Within EAM (force field), TaPt intermetallic in #51 (uniaxial strain ∥ [001]: +2%) (remark: doubtful: it relaxed to a cell whose proportions differ from the given one's by over 8%; without LO-TO splitting) is found to have a top zone-centre optical mode of 163 cm^-1.